We ran rev-vdW-DF2//r²SCAN+rVV10 on SiH4(ads) on a-SiO2, Si-CH3 site density 4.1 /nm² (molecular adsorption, coverage 0.69 nm⁻²) (remark: not checked against measurements; one small patch, and a learned potential made the glass) and found that its adsorbate binding energy Eb (more negative = stronger binding) is -0.30 eV.
When Ni(iPr-amd)2 adsorbed on Al/Ni-terminated NiAl(110) precovered with 12.2 Al per nm² (1.64 nm² cell, iPr-amd: N,N'-diisopropylacetamidinate) is calculated with r²SCAN+rVV10//rev-vdW-DF2 (remark: the same calculation in rev-vdW-DF2 missed its lab check on clean surfaces), the adsorption energy ΔE_ads (exothermic negative) is -1.85 eV.
We ran HSE06-D3//r²SCAN+rVV10 on OsCp2 adsorbed on hydroxylated α-Al2O3(0001), with 15.3 bridging OH per nm² (molecular adsorption, coverage 0.73 nm⁻²) (remark: not checked against measurements) and found that its adsorbate binding energy Eb (more negative = stronger binding) is -0.96 eV.
When RuCp2 adsorbed on bare monoclinic HfO2(-111) (molecular adsorption, coverage 0.76 nm⁻²) is calculated with r²SCAN+rVV10 (remark: not checked against measurements), the adsorbate binding energy Eb (more negative = stronger binding) is -0.94 eV.
When MeOH adsorbed on bare cubic TaN(100), distorted (molecular adsorption, coverage 0.65 nm⁻²) is calculated with RPA@PBEsol//r²SCAN+rVV10 (remark: not checked against measurements; the thin slab distorts; the surface is metastable, as it has a lower form), the adsorbate binding energy Eb (more negative = stronger binding) is -1.02 eV.
When iPrOH adsorbed on bare RuAl(110) (molecular adsorption, coverage 1.00 nm⁻²) is calculated with vdW-DF2 (remark: the same calculation in r2SCAN+rVV10 missed its lab check), the adsorbate binding energy Eb (more negative = stronger binding) is -0.64 eV.
When SiCl3N(CH3)2 on the silicon-terminated PtSi(011) surface, Miller index referred to axes b < a < c is calculated with rev-vdW-DF2 (remark: this method missed its lab check), the adsorption energy ΔE_ads (exothermic negative) is -0.90 eV and the E_f vs. CH4(g), NH3(g), SiH4(g), HCl(g) and H2(g) is -1.99 eV.
When Ni(PF3)4 on the Ni/Si-terminated NiSi(010) surface (b < a < c setting) is calculated with r²SCAN+rVV10//rev-vdW-DF2 (remark: the same calculation in rev-vdW-DF2 missed its lab check; the surface itself rearranges), the adsorption energy ΔE_ads (exothermic negative) is -0.56 eV and the formation energy w.r.t. Ni(s) + HF(g) + PH3(g) + H2(g) is -8.79 eV.
We ran ωB97M-V//r²SCAN+rVV10 on Pt(MeCp)Me3 adsorbed on hydroxylated anatase TiO2(001), with 4.7 terminal OH per nm² (molecular adsorption, coverage 0.78 nm⁻²) (remark: not checked against measurements; the real surface's reconstruction is left out) and found that its adsorbate binding energy Eb (more negative = stronger binding) is -0.80 eV.
When Cl* on Rh(111) with 6.0 pre-adsorbed I* per nm² (cell cross-section 1.01 nm^2) is calculated with optB88-vdW//rev-vdW-DF2 (remark: the same calculation in rev-vdW-DF2 missed its lab check on clean surfaces), the adsorption energy ΔE_ads (exothermic negative) is -3.00 eV and the change in adsorption energy relative to the clean surface (positive = weaker binding) is 0.52 eV.
We ran HSE06-D3//r²SCAN+rVV10 on EtCOOH adsorbed on hydroxylated monoclinic ZrO2(-111), with 4.5 bridging OH per nm² (molecular adsorption, coverage 0.75 nm⁻²) (remark: not checked against measurements; at best metastable, as a reacted form is lower in r2SCAN+rVV10; a bond of the surface opens) and found that its adsorbate binding energy Eb (more negative = stronger binding) is -1.60 eV.
When TiI4 adsorbed on the TiSi2 (131) facet terminated by silicon and titanium (C54 structure, a axis shortest, c axis longest) is calculated with optB88-vdW//rev-vdW-DF2 (remark: the same calculation in rev-vdW-DF2 missed its lab check; some starts fell apart, so it may be short-lived), the adsorption energy ΔE_ads (exothermic negative) is -3.95 eV and the formation energy, ΔE_form, using solid Ti, HI gas and H2 gas as references is -8.69 eV.
When BF3 adsorption on Si(100)-2×1 with a single F on each atom of every dimer (molecular adsorption, coverage 0.85 nm⁻²) is calculated with HSE06-D3//r²SCAN+rVV10 (remark: not checked against measurements), the adsorbate binding energy Eb (more negative = stronger binding) is -0.24 eV.
When SiH(CH3)3 adsorbed on the Mo(110) surface is calculated with rev-vdW-DF2 (remark: this method missed its lab check; some starts fell apart, so it may be short-lived), the adsorption energy ΔE_ads (exothermic negative) is -0.42 eV and the energy of formation from CH4(g), SiH4(g) and H2(g) is 0.26 eV.
We ran optB88-vdW//rev-vdW-DF2 on CH2CHCCH adsorbed on the Al/Ir-terminated IrAl(110) surface (remark: the same calculation in rev-vdW-DF2 missed its lab check) and found that its adsorption energy ΔE_ads (exothermic negative) is -2.68 eV and its formation energy relative to CH4(g) and H2(g) is 4.12 eV.
When N2O on the bare (110) surface of rutile SnO2 (molecular adsorption, coverage 0.78 nm⁻²) is calculated with RPBE-D3//r²SCAN+rVV10 (remark: depends on the slab's thickness), the adsorbate binding energy Eb (more negative = stronger binding) is -0.37 eV.
When SiH3(NMe2) adsorbed on β-Si3N4(0001) with 6.0 F and 6.0 NH per nm² (molecular adsorption, coverage 0.67 nm⁻²) is calculated with RPBE-D3//r²SCAN+rVV10 (remark: not checked against measurements), the adsorbate binding energy Eb (more negative = stronger binding) is -0.46 eV.
We ran RPBE//rev-vdW-DF2 on the atomic F adsorbate on the Si-terminated IrSi(011) slab (axis setting b < a < c) (remark: the same calculation in rev-vdW-DF2 missed its lab check) and found that its adsorption energy ΔE_ads (exothermic negative) is -5.10 eV and its formation energy relative to HF(g) and H2(g) is -1.42 eV.
When (CH3)3SiCl adsorbed on the clean RuO2(110) surface (molecular adsorption, coverage 0.85 nm⁻²) is calculated with vdW-DF2 (remark: the same calculation in r2SCAN+rVV10 missed its lab check; at best metastable, as a reacted form is lower in r2SCAN+rVV10), the adsorbate binding energy Eb (more negative = stronger binding) is -1.06 eV.
When RhF3 adsorbed on Al/Rh-terminated RhAl(110) is calculated with optB88-vdW//rev-vdW-DF2 (remark: the same calculation in rev-vdW-DF2 missed its lab check; some starts fell apart, so it may be short-lived), the adsorption energy ΔE_ads (exothermic negative) is -5.09 eV and the formation energy, ΔE_form, using solid Rh, HF gas and H2 gas as references is -0.53 eV.
When ethylenediamine adsorbed on bare Cu(111) (molecular adsorption, coverage 1.14 nm⁻²) is calculated with rev-vdW-DF2 (remark: the same calculation in r2SCAN+rVV10 missed its lab check), the adsorbate binding energy Eb (more negative = stronger binding) is -1.19 eV.
When SiF4/AlN(10-10), clean surface (molecular adsorption, coverage 1.08 nm⁻²) is calculated with RPBE-D3//r²SCAN+rVV10 (remark: not checked against measurements; at best metastable, as a reacted form is lower in r2SCAN+rVV10), the adsorbate binding energy Eb (more negative = stronger binding) is -0.43 eV.
We ran RPBE on MeSH adsorbed on bare Ru(0001) (molecular adsorption, coverage 0.99 nm⁻²) (remark: the same calculation in r2SCAN+rVV10 missed its lab check; at best metastable, as a reacted form is lower in r2SCAN+rVV10) and found that its adsorbate binding energy Eb (more negative = stronger binding) is -0.81 eV.
We ran r²SCAN+rVV10 on clean p(2×2) Ge(100) with tilted (buckled) surface dimers and adsorbed H2S (molecular adsorption, coverage 0.78 nm⁻²) (remark: this method missed its lab check) and found that its adsorbate binding energy Eb (more negative = stronger binding) is -0.79 eV.
We ran ωB97M-V//r²SCAN+rVV10 on CF2 adsorbed on hydroxylated wurtzite ZnO(10-10), with 3.0 terminal OH, 3.0 bridging OH and 3.0 H2O per nm² (molecular adsorption, coverage 0.75 nm⁻²) (remark: not checked against measurements; at best metastable, as a reacted form is lower in r2SCAN+rVV10; a bond of the surface opens) and found that its adsorbate binding energy Eb (more negative = stronger binding) is -1.75 eV.
We ran RPBE-D3//r²SCAN+rVV10 on PH3/GaN(10-10), clean surface (molecular adsorption, coverage 1.01 nm⁻²) (remark: not checked against measurements) and found that its adsorbate binding energy Eb (more negative = stronger binding) is -0.91 eV.
We ran rev-vdW-DF2 on B2H6 on the 0.25 ML fcc-O (2×2) precovered Ir(111) surface (molecular adsorption, coverage 0.98 nm⁻²) (remark: not checked against measurements; at best metastable, as a reacted form is lower in r2SCAN+rVV10) and found that its adsorbate binding energy Eb (more negative = stronger binding) is -0.75 eV.
When the SiI4 adsorption complex on an isolated two-dimensional MoS2 single layer (molecular adsorption, coverage 0.72 nm⁻²) is calculated with r²SCAN+rVV10 (remark: not checked against measurements), the adsorbate binding energy Eb (more negative = stronger binding) is -0.55 eV.
When HCl on TiN(111) with the next N layer replaced by a full layer of F (molecular adsorption, coverage 1.08 nm⁻²) is calculated with r²SCAN+rVV10 (remark: not checked against measurements; an idealized termination), the adsorbate binding energy Eb (more negative = stronger binding) is -0.15 eV.
When CH3F on Si-terminated NbSi2(10-12) is calculated with r²SCAN+rVV10//rev-vdW-DF2 (remark: the same calculation in rev-vdW-DF2 missed its lab check), the adsorption energy ΔE_ads (exothermic negative) is -0.29 eV and the energy of formation from CH4(g), HF(g) and H2(g) is 0.91 eV.